Calculated properties

Q: What does LAK on r2SCAN geometries give for a Ga atom (bonded to 4 O at 1.83 to 1.90 Å) in amorphous In-Ga mixed oxide with a molar In-to-Ga ratio of 1:2 (non-defective cell, melt-quench realization 5) (remark: such values missed their lab check; a learned potential made the glass)?
A: The NQCC C_Q for Ga-71 is 9.9 MHz.

Q: What does LAK on r2SCAN geometries give for a Ga atom (bonded to 4 O; 3.94 Å from the defect) at an O vacancy holding one H (charge +1; as H on metal; the missing O was bonded to 3 Ga; nearest metals Ga at 1.6 Å, Ga at 2.0 Å, Ga at 3.0 Å, Ga at 3.1 Å and Zn at 3.3 Å) in amorphous Ga-Zn mixed oxide with a molar Ga-to-Zn ratio of 5:1 (remark: such values missed their lab check; a learned potential made the glass; includes a lasting rearrangement of the glass)?
A: The NQCC C_Q for Ga-71 is -10.7 MHz.

Task: estimate the DFT (r2SCAN) result for a Ga atom (bonded to 4 O; 3.13 Å from the defect) at an O vacancy holding two H (charge +2; as one H on metal and a hydroxyl; the missing O was bonded to 1 Ga and 3 Zn; nearest metals Zn at 1.8 Å, Zn at 1.9 Å, Ga at 2.2 Å, Zn at 2.9 Å and Ga at 3.3 Å) in amorphous 1:3:2 indium-gallium-zinc oxide (remark: such values missed their lab check; a learned potential made the glass).
Answer: NQCC C_Q for Ga-71 -19.9 MHz and EFG asymmetry parameter η 0.85

Q: What does LAK on r2SCAN geometries give for a Ga atom (bonded to 5 O at 1.87 to 1.98 Å) in amorphous In-Ga-Zn oxide (In:Ga:Zn = 2:1:3) (defect-free, quenched sample 3) (remark: such values missed their lab check; a learned potential made the glass)?
A: The NQCC C_Q for Ga-71 is 11.1 MHz.

Q: What does HSE06 on r2SCAN geometries give for a Ga atom (bonded to 6 O; 3.83 Å from the defect) at an O vacancy holding one H (charge -1; as H on metal; the missing O was bonded to 2 Ga; nearest metals Ga at 1.9 Å, Ga at 2.3 Å, Zn at 2.6 Å, Ga at 2.9 Å and Zn at 3.0 Å) in amorphous In-Ga-Zn oxide (In:Ga:Zn = 1:4:1) (remark: such values missed their lab check; a learned potential made the glass; metals trap two of the electrons, and in HSE06 such forms are almost never as stable as charge +1; the sign means little, as η is near 1)?
A: The NQCC C_Q for Ga-71 is -14.9 MHz.

Q: What does LAK on r2SCAN geometries give for a Ga atom (bonded to 4 O; 2.33 Å from the defect) at interstitial H (charge +1; as a hydroxyl; nearest metals Ga at 2.3 Å, Ga at 2.5 Å, Ga at 2.6 Å, Ga at 3.0 Å and Ga at 3.2 Å) in amorphous In-Ga mixed oxide with a molar In-to-Ga ratio of 1:5 (remark: such values missed their lab check; a learned potential made the glass)?
A: The NQCC C_Q for Ga-71 is -16.2 MHz.

Task: estimate the LAK on r2SCAN geometries result for a Ga atom (bonded to 5 O; to 6 O without the defect; 3.57 Å from the defect) at interstitial H (charge -1; as H on metal; nearest metals In at 1.8 Å, In at 2.2 Å, In at 2.8 Å, Ga at 3.6 Å and In at 3.6 Å) in amorphous 3:1:1 indium-gallium-zinc oxide (remark: such values missed their lab check; a learned potential made the glass; the structure isn't a minimum in HSE06; usually not the lowest form at this charge; includes a lasting rearrangement of the glass).
Answer: NQCC C_Q for Ga-71 -19.8 MHz

Q: What does LAK on r2SCAN geometries give for a Ga atom (bonded to 5 O; 3.44 Å from the defect) at interstitial H (charge -1; as H on metal; nearest metals In at 1.8 Å, In at 2.1 Å, In at 2.8 Å, Ga at 3.1 Å and In at 3.2 Å) in amorphous 2:1:1 indium-gallium-zinc oxide (remark: such values missed their lab check; a learned potential made the glass; usually not the lowest form at this charge)?
A: The NQCC C_Q for Ga-71 is -12.3 MHz.

Q: What does LAK on r2SCAN geometries give for a Ga atom (bonded to 4 O; 2.83 Å from the defect) at interstitial H (charge -1; as a hydroxyl; nearest metals Ga at 2.4 Å, In at 2.7 Å, In at 2.8 Å, Ga at 2.8 Å and In at 3.0 Å) in amorphous In-Ga mixed oxide with a molar In-to-Ga ratio of 2:1 (remark: such values missed their lab check; a learned potential made the glass; it may ionize in a larger cell; metals trap two of the electrons, and in HSE06 such forms are almost never as stable as charge +1)?
A: The NQCC C_Q for Ga-71 is 29.1 MHz.

Task: estimate the HSE06 on r2SCAN geometries result for a Ga atom (bonded to 4 O; 3.81 Å from the defect) at an O vacancy (charge +2; the missing O was bonded to 1 Ga and 3 Zn; nearest metals Zn at 2.5 Å, Zn at 2.7 Å, Zn at 2.8 Å, Zn at 2.9 Å and Ga at 3.0 Å) in amorphous Ga-Zn mixed oxide with a molar Ga-to-Zn ratio of 1:2 (remark: such values missed their lab check; a learned potential made the glass; includes a lasting rearrangement of the glass; the sign means little, as η is near 1).
Answer: NQCC C_Q for Ga-71 11.5 MHz

Q: What does LAK on r2SCAN geometries give for a Ga atom (bonded to 4 O; 2.58 Å from the defect) at interstitial H (charge -1; as a hydroxyl; nearest metals Zn at 2.5 Å, Zn at 2.5 Å, Ga at 2.6 Å, Ga at 2.6 Å and Ga at 2.9 Å) in amorphous In-Ga-Zn oxide (In:Ga:Zn = 1:2:1) (remark: such values missed their lab check; a learned potential made the glass; metals trap two of the electrons, and in HSE06 such forms are almost never as stable as charge +1; includes a lasting rearrangement of the glass)?
A: The NQCC C_Q for Ga-71 is 29.2 MHz.

Task: estimate the DFT (r2SCAN) result for a Ga atom (bonded to 4 O; to 6 O without the defect; 2.07 Å from the defect) at an O vacancy (charge +2; the missing O was bonded to 2 In and 1 Ga; nearest metals Ga at 2.1 Å, In at 2.5 Å, In at 2.7 Å, In at 3.1 Å and In at 3.2 Å) in amorphous In-Ga mixed oxide with a molar In-to-Ga ratio of 3:1 (remark: such values missed their lab check; a learned potential made the glass).
Answer: NQCC C_Q for Ga-71 17.4 MHz and EFG asymmetry parameter η 0.72

Q: What does HSE06 on r2SCAN geometries give for a Ga atom (with a share of the trapped electrons; neighbours O at 1.83, 1.89 and 1.90 Å; nearest metal Ga at 2.47 Å; 1.27 Å from the defect) at an O vacancy with one H 3.5 Å away (charge -1; as H on metal; the missing O was bonded to 2 Ga and 1 Zn; the metals nearest to the vacant site are Ga at 1.3 Å, Ga at 1.8 Å, Zn at 2.1 Å, Ga at 3.2 Å and Ga at 3.5 Å) in amorphous Ga-Zn mixed oxide with a molar Ga-to-Zn ratio of 2:1 (remark: such values missed their lab check; a learned potential made the glass; metals trap two of the electrons)?
A: The NQCC C_Q for Ga-71 is 19.5 MHz and the EFG asymmetry parameter η is 0.27.

Q: What does DFT (r2SCAN) give for a Ga atom (bonded to 4 O; 3.93 Å from the defect) at an O vacancy with one H 2.6 Å away (charge -1; as H on metal; the missing O was bonded to 4 Ga; the metals nearest to the vacant site are Ga at 1.5 Å, Ga at 1.8 Å, Ga at 2.3 Å, Ga at 2.3 Å and Ga at 3.3 Å) in a-Ga2O3 (remark: such values missed their lab check; a learned potential made the glass; metals trap two of the electrons; the sign means little, as η is near 1)?
A: The NQCC C_Q for Ga-71 is -17.6 MHz and the EFG asymmetry parameter η is 0.91.

Task: estimate the HSE06 on r2SCAN geometries result for a Ga atom (neighbours O at 1.80, 1.85, 1.87 and 1.93 Å; nearest metal In at 3.11 Å; 2.45 Å from the defect) at interstitial H (charge +1; as a hydroxyl; nearest metals Ga at 2.4 Å, Zn at 2.7 Å, In at 2.7 Å, Ga at 2.8 Å and In at 3.2 Å) in amorphous 3:2:1 indium-gallium-zinc oxide (remark: such values missed their lab check; a learned potential made the glass).
Answer: NQCC C_Q for Ga-71 -22.6 MHz and EFG asymmetry parameter η 0.75

Task: estimate the LAK on r2SCAN geometries result for a Ga atom (bonded to 4 O at 1.81 to 1.89 Å) (the higher in coupling of 2 such) in amorphous In-Ga-Zn oxide (In:Ga:Zn = 5:1:3) (defect-free, quenched sample 5) (remark: such values missed their lab check; a learned potential made the glass).
Answer: NQCC C_Q for Ga-71 -9.9 MHz

Task: estimate the DFT (r2SCAN) result for a Ga atom (bonded to 4 O; 3.43 Å from the defect) at an O vacancy (charge 0; the missing O was bonded to 1 In, 2 Ga and 1 Zn; nearest metals In at 1.6 Å, Ga at 1.7 Å, Ga at 2.3 Å, Zn at 2.8 Å and Ga at 3.4 Å) in amorphous In-Ga-Zn oxide (In:Ga:Zn = 2:3:1) (remark: such values missed their lab check; a learned potential made the glass).
Answer: NQCC C_Q for Ga-71 17.2 MHz and EFG asymmetry parameter η 0.75

Task: estimate the LAK on r2SCAN geometries result for a Ga atom (bonded to 4 O; 3.85 Å from the defect) at an O vacancy (charge +2; the missing O was bonded to 1 Ga and 2 Zn; nearest metals Zn at 2.3 Å, Zn at 2.4 Å, Ga at 2.5 Å, Zn at 2.9 Å and Ga at 3.0 Å) in amorphous 1:3:6 indium-gallium-zinc oxide (remark: such values missed their lab check; a learned potential made the glass).
Answer: NQCC C_Q for Ga-71 28.7 MHz

Q: What does HSE06 on r2SCAN geometries give for a Ga atom (bonded to 4 O; 3.99 Å from the defect) at an O vacancy (charge 0; the missing O was bonded to 3 In and 2 Zn; nearest metals In at 1.5 Å, In at 2.3 Å, In at 2.4 Å, Zn at 2.4 Å and Zn at 2.5 Å) in amorphous 4:1:1 indium-gallium-zinc oxide (remark: such values missed their lab check; a learned potential made the glass)?
A: The NQCC C_Q for Ga-71 is -26.2 MHz.

Task: estimate the HSE06 on r2SCAN geometries result for a Ga atom (bonded to 4 O; 3.13 Å from the defect) at interstitial H (charge -1; as H on metal; nearest metals Zn at 1.6 Å, Zn at 1.7 Å, Ga at 3.0 Å, Ga at 3.1 Å and Zn at 3.6 Å) in amorphous 1:1:4 indium-gallium-zinc oxide (remark: such values missed their lab check; a learned potential made the glass; usually not the lowest form at this charge).
Answer: NQCC C_Q for Ga-71 16.3 MHz

Q: What does LAK on r2SCAN geometries give for a Ga atom (bonded to 4 O; 3.68 Å from the defect) at an O vacancy holding two H (charge 0; as two H on metals; the missing O was bonded to 1 In and 3 Zn; nearest metals Zn at 1.8 Å, In at 1.9 Å, Zn at 2.0 Å, Zn at 3.2 Å and Zn at 3.2 Å) in InGaZnO4 in a low-density amorphous state at 4.75 g/cm³ (remark: such values missed their lab check; a learned potential made the glass; includes a lasting rearrangement of the glass)?
A: The NQCC C_Q for Ga-71 is 26.0 MHz.

Q: What does LAK on r2SCAN geometries give for a Ga atom (with a share of the trapped electrons; neighbours O at 1.85, 1.85 and 1.90 Å; nearest metal Zn at 2.53 Å; 2.56 Å from the defect) at interstitial H (charge -1; as a hydroxyl; nearest metals Zn at 2.3 Å, Zn at 2.4 Å, Zn at 2.6 Å, Ga at 2.6 Å and Zn at 2.6 Å) in amorphous Ga-Zn mixed oxide with a molar Ga-to-Zn ratio of 1:5 (remark: such values missed their lab check; a learned potential made the glass; metals trap two of the electrons, and in HSE06 such forms are almost never as stable as charge +1; includes a lasting rearrangement of the glass)?
A: The NQCC C_Q for Ga-71 is 8.6 MHz and the EFG asymmetry parameter η is 0.83.

Q: What does HSE06 on r2SCAN geometries give for a Ga atom (bonded to 5 O; 3.48 Å from the defect) at interstitial H (charge -1; as H on metal; nearest metals Ga at 1.5 Å, Zn at 2.8 Å, Zn at 2.9 Å, Ga at 3.1 Å and Ga at 3.2 Å) in amorphous Ga-Zn mixed oxide with a molar Ga-to-Zn ratio of 1:1 (remark: such values missed their lab check; a learned potential made the glass; usually not the lowest form at this charge)?
A: The NQCC C_Q for Ga-71 is -4.2 MHz.

Task: estimate the HSE06 on r2SCAN geometries result for a Ga atom (bonded to 5 O; 3.45 Å from the defect) at interstitial H (charge +1; as a hydroxyl; nearest metals Zn at 2.5 Å, Zn at 2.5 Å, Ga at 2.5 Å, In at 2.7 Å and In at 3.2 Å) in amorphous 2:1:2 indium-gallium-zinc oxide (remark: such values missed their lab check; a learned potential made the glass; the sign means little, as η is near 1).
Answer: NQCC C_Q for Ga-71 -9.1 MHz

Q: What does DFT (r2SCAN) give for a Ga atom (bonded to 4 O; 3.36 Å from the defect) at an O vacancy holding two H (charge +2; as one H on metal and a hydroxyl; the missing O was bonded to 4 In; nearest metals In at 2.1 Å, In at 2.3 Å, In at 2.3 Å, In at 2.6 Å and Ga at 3.5 Å) in amorphous 3:1:2 indium-gallium-zinc oxide (remark: such values missed their lab check; a learned potential made the glass; the sign means little, as η is near 1)?
A: The NQCC C_Q for Ga-71 is 18.2 MHz and the EFG asymmetry parameter η is 0.90.

Q: What does LAK on r2SCAN geometries give for a Ga atom (bonded to 4 O; to 5 O without the defect; 2.39 Å from the defect) at an O vacancy holding one H (charge +1; as H on metal; the missing O was bonded to 2 In and 2 Ga; nearest metals Ga at 2.1 Å, In at 2.2 Å, Ga at 2.4 Å, In at 2.9 Å and In at 3.4 Å) in amorphous In-Ga mixed oxide with a molar In-to-Ga ratio of 1:1 (remark: such values missed their lab check; a learned potential made the glass; the structure isn't a minimum in HSE06)?
A: The NQCC C_Q for Ga-71 is 13.4 MHz.